Computed values

a collision-limit estimate on ωB97M-V//PBE0-D3(BJ) predicts that the gas-phase reaction AlF3(NHMe2) → AlF3 + HNMe2 (remark: not checked against measurements) has a log10 of the upper limit to the high-pressure-limit rate constant (s⁻¹) at 200 °C of -2.5, a log10 of the upper limit to the high-pressure-limit rate constant (s⁻¹) at 300 °C of 1.1 and a log10 of the upper limit to the high-pressure-limit rate constant (s⁻¹) at 400 °C of 3.6.

a collision-limit estimate on PBE0-D3(BJ) gives the gas-phase reaction Mo(NEt2)6 → Mo(NEt2)5 + NEt2 (remark: not checked against measurements; a species has a lower, rearranged form) a log10 of the upper limit to the high-pressure-limit rate constant (s⁻¹) at 200 °C of 12.6.

a collision-limit estimate on PBE0-D3(BJ) predicts that the gas-phase reaction Ag(dmae) → Ag + dmae (dmae: 2-dimethylaminoethoxo) (remark: not checked against measurements) has a log10 of the upper limit to the high-pressure-limit rate constant (s⁻¹) at 200 °C of -3.5, a log10 of the upper limit to the high-pressure-limit rate constant (s⁻¹) at 300 °C of 0.1 and a log10 of the upper limit to the high-pressure-limit rate constant (s⁻¹) at 400 °C of 2.6.

a collision-limit estimate on ωB97M-V//PBE0-D3(BJ) predicts that the gas-phase reaction GaH3(NHMe2) → GaH3 + HNMe2 (remark: not checked against measurements) has a log10 of the upper limit to the high-pressure-limit rate constant (s⁻¹) at 200 °C of 6.1, a log10 of the upper limit to the high-pressure-limit rate constant (s⁻¹) at 300 °C of 8.0 and a log10 of the upper limit to the high-pressure-limit rate constant (s⁻¹) at 400 °C of 9.3.

a collision-limit estimate on CCSD(T)//PBE0-D3(BJ) predicts that the gas-phase reaction Li(MeCp) → Li + MeCp (remark: not checked against measurements) has a log10 of the upper limit to the high-pressure-limit rate constant (s⁻¹) at 200 °C of -20.7, a log10 of the upper limit to the high-pressure-limit rate constant (s⁻¹) at 300 °C of -14.1 and a log10 of the upper limit to the high-pressure-limit rate constant (s⁻¹) at 400 °C of -9.4.

a collision-limit estimate on ωB97M(2)//PBE0-D3(BJ) predicts that the gas-phase reaction InCl2(OEt) → InCl2 + OEt (remark: not checked against measurements) has a log10 of the upper limit to the high-pressure-limit rate constant (s⁻¹) at 200 °C of -12.8, a log10 of the upper limit to the high-pressure-limit rate constant (s⁻¹) at 300 °C of -7.1 and a log10 of the upper limit to the high-pressure-limit rate constant (s⁻¹) at 400 °C of -3.1.

a collision-limit estimate on ωB97M(2)//PBE0-D3(BJ) predicts that the gas-phase reaction GaMe2(NiPr2) → GaMe2 + NiPr2 (remark: not checked against measurements) has a log10 of the upper limit to the high-pressure-limit rate constant (s⁻¹) at 200 °C of -17.0, a log10 of the upper limit to the high-pressure-limit rate constant (s⁻¹) at 300 °C of -10.6 and a log10 of the upper limit to the high-pressure-limit rate constant (s⁻¹) at 400 °C of -6.1.

a collision-limit estimate on PBE0-D3(BJ) gives the gas-phase reaction YCp2(OH) → YCp2 + OH (remark: not checked against measurements) a log10 of the upper limit to the high-pressure-limit rate constant (s⁻¹) at 200 °C of -39.2, a log10 of the upper limit to the high-pressure-limit rate constant (s⁻¹) at 300 °C of -29.4 and a log10 of the upper limit to the high-pressure-limit rate constant (s⁻¹) at 400 °C of -22.5.